Within HSE06 ΔSCF on r²SCAN geometries, a Si–N defect pair (Si(Al)–N(i)) in w-aluminium nitride (charge 0, atom: N with 1 N at 1.47 Å, 1 Si at 1.65 Å and 3 Al at 2.02 to 2.15 Å, part of the defect) (remark: such values missed their lab check) is found to have a N 1s BE shift vs. pristine crystal of 0.64 eV.
Within DD-PBE0, one F atom replacing one O atom in amorphous In-Ga-Zn oxide (In:Ga:Zn atomic ratio 2:1:3) (remark: a learned potential made the glass; not checked against measurements; the sites that gave a value needn't be typical) is found to have a std. dev. of ΔE_r among sites (O vacancy filling, reactant ½F2, charge state +2 to +1, Fermi level at the CB minimum) of 0.45 eV.
extra O atom at an interstitial site near the amorphous Al2O3/amorphous InGa3Zn2O8 interface (6.4 Å into the amorphous InGa3Zn2O8 from interface 2, bonded to 1 O at charge +2, bonded to 1 Ga + 2 In + 1 Zn at charge -2) was studied in DFT (r2SCAN) (remark: one site in one model; the defect moves or rebonds away from this site; the same calculation in HSE06 missed its lab check), where its effective electron correlation energy, U_eff, of the defect in charge state +1 equals 0.08 eV, its effective electron correlation energy, U_eff, of the defect in charge state 0 equals 0.66 eV and its effective electron correlation energy, U_eff, of the defect in charge state -1 equals -0.61 eV.
The reaction SiH2CH3* → SiH* + CH4(g) (elimination from an adsorbed fragment; the group's CH3 leaves with one of its own H atoms) at two bonded surface atoms (Si-SiH2CH3 and Si-H) on otherwise H-terminated Si(110) (1.25 nm² slab cell) was studied in ωB97M-V//r²SCAN+rVV10 with a CCSD(T) cluster correction (remark: not checked against measurements), where its E_act, measured from the start of the reaction coordinate equals 2.92 eV and its ΔE‡_rev (adsorbed products) equals 1.03 eV.
The reaction Si-CH3 + HCl → Si-Cl + CH4 of one molecule with one Si-CH3 bond in organosilicate glass (SiCOH) with CH3/Si = 1 (Si22C22O33H66 model) (for the bond with the lowest-lying transition state identified) was studied in r²SCAN on r²SCAN+rVV10 geometries (remark: barely checked against measurements; the glass is a bond-switching model; probably about 0.2 eV too low, to judge by coupled cluster on molecules), where its ΔE‡ relative to the molecule's lowest minimum beside the bond equals 1.52 eV.
Within DFT (r2SCAN), an O atom (bonded to 2 In and 2 Zn; 3.70 Å from the defect) at interstitial H (charge -1; as a hydroxyl; nearest metals Zn at 2.3 Å, Zn at 2.5 Å, In at 2.7 Å, In at 2.9 Å and In at 2.9 Å) in a-In-Zn-O (cation ratio In:Zn = 2:1) (remark: such values missed their lab check; a learned potential made the glass; it may ionize in a larger cell; metals trap two of the electrons, and in HSE06 such forms are almost never as stable as charge +1; includes a lasting rearrangement of the glass) is found to have a ¹⁷O quadrupolar coupling constant C_Q of 1.98 MHz and an asymmetry parameter η of the electric field gradient tensor of 0.40.
Within r²SCAN ΔSCF on r²SCAN+rVV10 geometries, a C atom (in a molecule with no bond to the surface; bonded to 3 H and C; one of 4 alike) of intact adsorbed Hf(NEtMe)4 on amorphous SiO2 with 4.1 Si-CH3 per nm² (coverage 0.69 per nm²) (remark: its lab check passed, but had no case like this; one small patch, and a learned potential made the glass) is found to have a C 1s core-level binding energy (CLBE, from the surface's pre-adsorption vacuum level, aligned to one measured peak) of 289.28 eV.
the gas-phase reaction Mo(NMe2)4 + SiH4 → MoH(NMe2)3 + SiH3(NMe2) was studied in PBE0-D3(BJ) (remark: not checked against measurements; a ground state's spin is unsure), where its ΔH(298 K) of reaction equals 36.0 kJ/mol and its entropy of reaction, ΔS_rxn (T = 298 K, P = 1 bar) equals 78 J/(mol K).
GaMe3 adsorbed on β-Si3N4(0001) with 6.0 NH2 and 6.0 NH per nm² (adsorbed as the whole molecule, 0.67 per square nanometre) was studied in r²SCAN+rVV10, where its substrate deformation energy E_def,sub equals 0.29 eV, its deformation energy of the adsorbate equals 0.33 eV, its interaction energy of adsorbate and substrate frozen in their adsorbed geometries equals -1.69 eV and its adsorption energy contribution from nonlocal vdW correlation equals -0.32 eV.
Within HSE06 on r²SCAN geometries, an In atom (bonded to 5 O at 1.99 to 2.40 Å) in amorphous 4:1:1 indium-gallium-zinc oxide (defect-free, melt-quenched sample 2) (remark: such values missed their lab check, which had only other elements; a learned potential made the glass) is found to have a quadrupole coupling constant C_Q of ¹¹⁵In of 390 MHz.
the second transition state in the aqueous cleavage of the Si-H bond of SiH(SiH3)2-H (a cluster model of silicon) by HF2⁻ with NH4⁺ (3 further explicit waters, etchant at 1 mol/L, its parts already together, associative path; at this point: Si-H breaks and H transfer) was studied in ωB97M-V/SMD//B3LYP-D4, where its Si-H Wiberg bond order (bond to the leaving group) equals 0.35, its intrinsic atomic orbital partial charge on the central silicon atom equals 0.57 e and its net atomic charge of the leaving H from IAO population analysis equals -0.28 e.
acetic acid adsorbed on bare RuO2(110) (coverage 0.85 per nm², intact) was studied in r²SCAN+rVV10 (remark: the slab's magnetism is unchecked; the slab's magnetism is probably much exaggerated; at best metastable, as a reacted form is lower in r2SCAN+rVV10), where its substrate deformation energy E_def,sub equals 0.14 eV, its deformation energy of the adsorbate equals 0.49 eV, its interaction energy of adsorbate and substrate frozen in their adsorbed geometries equals -2.46 eV and its adsorption energy contribution from nonlocal vdW correlation equals -0.29 eV.
Within r²SCAN+rVV10 on rev-vdW-DF2 geometries, an ordered monolayer of the thiol C11H22S (R-SH → RS* + ½ H2, R = undec-10-enyl) on clean ruthenium (0001) surface (grafting density 3.97 molecules/nm², 1 per simulation cell) (remark: not checked against measurements) is found to have a reaction energy per molecule relative to the uncoated surface and gas-phase molecules (negative = favorable) of -3.22 eV and a Φ_bare of 5.17 eV.
Within PBEsol with spin–orbit coupling + Landauer transport, C at the Σ11 (113) symmetric tilt boundary about [1-10] in fcc Ir (interstitial, 1.17 solute atoms/nm²) (remark: the same calculation in r2SCAN missed its lab check on pure metals' clean boundaries; may not be converged) is found to have a solute-induced increase in specific grain boundary resistance of 0.021 fΩ m², a specific resistance of 0.353 fΩ m², a R̄ of 40.6 % and a Landauer conductance per unit area of 1.152 ×10¹⁵ S/m².
Within harmonic transition-state theory on RPBE//rev-vdW-DF2, the dissociation of adsorbed Si2H6 to adsorbed SiH3SiH2 and H on Rh(111) with 1.9 preadsorbed acetylacetonate ligands per nm² (1.57 nm² cell, acac: acetylacetonate) (remark: an adsorbed state may be short-lived; only a state on top of the layer, and a chemisorbed one may have been missed; it may split as it lands; the saddle is mainly another motion than the bond's breaking; the reactant is unbound in this method, so this means little) is found to have a log10 of the rate constant of the forward reaction in s⁻¹ at 200 °C of 0.7, a log10 of the rate constant of the forward reaction in s⁻¹ at 300 °C of 2.5 and a log10 of the rate constant of the forward reaction in s⁻¹ at 400 °C of 3.8.
the gas-phase reaction Pd(acac)2 + NH3 → Pd(NH2)(acac) + Hacac (acac: acetylacetonato) was studied in CCSD(T)//PBE0-D3(BJ) (remark: not checked against measurements), where its ΔH(298 K) of reaction equals 171.4 kJ/mol.
Within DFT-PBEsol, the polar Pca2₁ phase of HfO2 with 3.12 cat.% Gd and F on 1.56% of anion sites (zero stress, single Hf31GdO63F SQS cell, homogeneous polarization switching with polar and spacer layers interchanged) (remark: the same calculation in r2SCAN+rVV10 missed its lab check; another path to the same state is lower; real films switch at far lower fields) is found to have a forward intrinsic coercive field (maximum-slope estimate from the switching path) of 16.5 MV/cm and an intrinsic coercive field from max. dE/dP along the path, backward switching of 14.7 MV/cm.
Within optB88-vdW//rev-vdW-DF2, the splitting of adsorbed cyclo[CH(SiI2)CHCHCHCH] into surface-bound cyclopentadienyl and SiI2 on the silicon-terminated (210) face of TiSi (lattice constants b < c < a) (remark: the same calculation in rev-vdW-DF2 missed its lab check; close to its periodic image, so may depend on the cell's size; the saddle is mainly another motion than the bond's breaking; further bonds break past the saddle) is found to have an E_TS − E_IS, with the adsorbed reactant as initial state of 0.12 eV.
Within ωB97M-V//r²SCAN+rVV10, the reaction Mo(CO)5* + H2 → Mo(CO)4(H2)* + CO on amorphous TiO2 with 4.1 OH per nm², carrying the product of Mo(CO)6 → Mo(CO)5* + CO (1.46 nm² cell) (remark: not checked against measurements; one patch of a glass that a learned potential made) is found to have a ΔE_rxn (separated reactants → adsorbed products) of 0.46 eV, an E(separated products) − E(separated reactants) of 0.64 eV and a byproduct desorption energy, E_des of 0.19 eV.
the ALD surface step MoO2I2* + Al* → MoO2I* + AlI* on Mo(321) with 5.4 nm⁻² of preadsorbed Al (simulation cell of 1.11 nm² in the surface plane) was studied in optB88-vdW//rev-vdW-DF2 (remark: the same calculation in rev-vdW-DF2 missed its lab check on clean surfaces' barriers; it may split as it lands), where its energy barrier measured from the isolated adsorbed reactants equals 0.23 eV.
Within PBEsol on r²SCAN geometries, substitutional Rh on the Ta site in amorphous TaB2 (averaged over sites) (remark: not checked against measurements; a learned potential made the glass) is found to have a substitution energy relative to bulk Rh and bulk Ta of 1.19 eV.
Within DFT (r2SCAN), Cu on Hf's site in HfZrO4 [Pc] (net spin 1 μB at charge -2 and 0 μB at charge -3) (remark: one vibration describes it poorly; the host also self-traps holes; such barriers missed their lab check, and real ones can be far lower) is found to have a classical barrier to hole trapping by the defect in charge state -3, from configuration-coordinate curves of 0.93 eV and a ΔE_b for h⁺ capture (Marcus), initial charge state -3 of 0.79 eV.
orthorhombic Ni5Al3 [Cmmm, No. 65] (in the setting with a < b) was studied in PBEsol + Boltzmann transport (remark: the same calculation in r2SCAN missed its lab check), where its ρ_ph along the a axis at 673 K equals 28.4 uOhm cm, its electron-phonon resistivity at 673 K along [010] equals 44.1 uOhm cm, its electron-phonon resistivity at 673 K along [001] equals 27.6 uOhm cm and its orientationally averaged phonon-limited resistivity at 673 K equals 31.9 uOhm cm.
Within DFT-PBEsol, perovskite SrTiO3 with 1 Sc for Ti and 1 interstitial H in 4 formula units (lowest arrangement found, stress-free, space group P1) (remark: not checked against measurements) is found to have a lowest zone-center optical phonon frequency of the 21-atom cell without LO-TO splitting of 57 cm-1 and a highest Γ-point optical phonon frequency (21-atom cell, without LO-TO splitting) of 2775 cm-1.
Within DFT (r2SCAN), interfacial P in the Cu(111)/Si3N4(0001) coincidence interface (beta polymorph of Si3N4) (area per solute 0.50 nm², supercell with 9:1 surface cells, rotation angle 0°, in-plane strains in Si3N4 of -0.3% and -0.3%) (remark: not checked against measurements; an idealized interface, with no sites tried inside the Si3N4; may not be fully relaxed; the conductor would break within itself first; the fracture surfaces are metastable; includes a transfer of charge that parted faces wouldn't have) is found to have an E_seg^FS, solute from a bulk substitutional site in Cu to the Si3N4 fracture surface (negative = binding) of -0.36 eV.
Within DFT (r2SCAN), an O atom (bonded to 4 Zn; 3.45 Å from the defect) at an O vacancy holding one H (charge -1; as H on metal; the missing O was bonded to 1 In and 3 Zn; nearest metals Zn at 1.9 Å, Zn at 2.0 Å, Zn at 2.1 Å, In at 2.1 Å and Zn at 3.0 Å) in amorphous In-Zn oxide (In:Zn = 1:3) (remark: such values missed their lab check; a learned potential made the glass; it may ionize in a larger cell; metals trap two of the electrons, and in HSE06 such forms are almost never as stable as charge +1) is found to have a ¹⁷O quadrupolar coupling constant C_Q of 2.36 MHz and an asymmetry parameter η of the electric field gradient tensor of 0.47.
Fe on Ga's site in InGaZnO4 [P2/m] (with its cations ordered, in its lowest form at each charge) was studied in DFT (r2SCAN) (remark: not checked against measurements), where its relaxation volume ΔV_rel of the +1 charge state, Fermi energy at the valence band edge equals 0.9 Å3 and its relaxation volume for q = +1, E_F at the CBM equals 4.1 Å3.
An O atom (of a hydroxyl; neighbours Zn at 2.12 Å (which has 4 O), Zn at 2.18 Å (4 O), In at 2.22 Å (5 O); H at 0.972 Å; 0.97 Å from the defect) at interstitial H (charge +1; as a hydroxyl; nearest metals Zn at 2.5 Å, Zn at 2.6 Å, In at 2.7 Å, In at 3.0 Å and Zn at 3.3 Å) in amorphous 5:1:6 indium-gallium-zinc oxide was studied in r²SCAN ΔSCF (remark: a learned potential made the glass; without the cell's charged background, about 0.2 eV higher per unit of positive charge), where its ΔE_B(O 1s) with respect to the pristine-film O average equals 2.00 eV.
the rock-salt phase of GaN containing 6.25 at.% Zn (cation basis) with a compensating N-site vacancy fraction of 2.08% (fully relaxed, single Ga45Zn3N47 SQS) was studied in HSE06 on r²SCAN+rVV10 geometries (remark: this method missed its lab check), where its theoretical band gap E_g (counting any defect levels) equals 1.59 eV.
Within r²SCAN+rVV10, the reaction B2H6(g) → BH3* + BH3(g) (dissociative adsorption) at the two atoms of one dimer (bare Ge and bare Ge) on otherwise Cl-covered Ge(001)-2×1 (2.56 nm² cell) (remark: the saddle covers only part of the step) is found to have a zero-point energy correction to the activation energy from the adsorbed state of -0.09 eV and a difference in zero-point energy between the transition state and the separated reactants of -0.07 eV.
Within DFT-PBEsol, a C substitutional on P (C(P)) in zincblende aluminum monophosphide [F-43m, No. 216] (defect charge of -1) is found to have an isotropic on-site force constant of C of 15.5 eV/Å².
Within r²SCAN+rVV10, In-doped wurtzite AlN with In on 8.33% of cation sites ((0001) film, +3% biaxial strain, one Al44In4N48 SQS) (remark: not checked against measurements) is found to have a longitudinal sound velocity v_33^D of 9.66 km s⁻¹.